DFT results

[mBJ] tetragonal Na₂Ba₂H₃F₃ (P4̄m2, No. 115), external pressure of 12 GPa (remark: doubtful): reciprocal of the direction-averaged inverse hole effective mass = 2.165 mₑ
[LDA] cubic NaBaZrBiO₆ (F4̄3m, No. 216), +2.4% isotropic strain within the (001) plane (remark: doubtful): reciprocal of the direction-averaged inverse hole effective mass = 1.437 mₑ
[PBEsol] Ga4Br7 (R-3m): reciprocal of the direction-averaged inverse hole effective mass = 2.012 mₑ
[PBE] orthorhombic Zn₂CdSe₃ (Cmc2₁, No. 36): reciprocal of the direction-averaged inverse hole effective mass = 0.228 mₑ
[PBEsol] trigonal Ba₃SnTa₂O₉ (P3̄m1, No. 164): reciprocal of the direction-averaged inverse hole effective mass = 0.500 mₑ
[revPBE] orthorhombic HfSiO₄ (Fmmm, No. 69) (remark: doubtful): reciprocal of the direction-averaged inverse hole effective mass = 1.704 mₑ
[PBEsol] monoclinic Mg₂Zn₂STe₃ (Pm, No. 6): reciprocal of the direction-averaged inverse hole effective mass = 0.298 mₑ
[LDA] SnSiO4 (P21) (remark: doubtful): reciprocal of the direction-averaged inverse hole effective mass = 4.992 mₑ